dissociation of adsorbed CH₃OH to adsorbed CH₂OH and H on Rh(111) with 1.9 preadsorbed acetylacetonate ligands per nm², 1.57 nm² cell, acac: acetylacetonate by rev-vdW-DF2 (remark: this method missed its lab check on clean surfaces' barriers; the barrier may be too high, as the path starts above the reactants' lowest state) -> E_TS − E_IS, with the adsorbed reactant as initial state 0.77 eV, reverse barrier height, E_b,rev, from products at infinite separation on the surface 0.60 eV